First-principles data

According to r2SCAN+rVV10, calcium phosphide (Ca3P) [Pnma, orthorhombic] has a D(EF) of 0.27 per eV per atom. At the DFT (r2SCAN) level, Rb2LuSi4O10F [P2_1/m, monoclinic] shows a conduction-band density-of-states effective mass of 0.49 m_0, a CB effective density of states at 300 K of 8.6e+18 cm⁻³, a spacing of the two lowest CBs of 1.24 eV, a mh* of 38 m_0, a hole DOS effective mass of 17 m_0 and an effective density of states in the valence band at 300 K of 1.7e+21 cm⁻³. At the hybrid DFT (HSE06) level, yttrium copper antimonide (Y3Cu3Sb4) [I-43d, cubic] shows a theoretical energy band gap of 0.63 eV. According to DFT (r2SCAN), Mn2RhCu intermetallic [Pmm2, orthorhombic] (remark: metallic, and in good metals electrons carry most of the heat) has a Pugh ratio (K/G) of 2.29, a speed of longitudinal sound waves of 5.03 km/s, a transverse speed of sound of 2.64 km/s, an average speed of sound of 2.95 km/s, a TD of 370 K and a minimal lattice thermal conductivity (k_min) of 1.0 W/(m·K).